[r2SCAN] Al (Fm-3m), F-H pair (F off-centre on a vacant Al site and interstitial H), 108-site supercell, 3.05 Å apart, sharing no host neighbours, F beside 3 Al, H beside 3 Al: shortest H-Al distance = 1.84 Å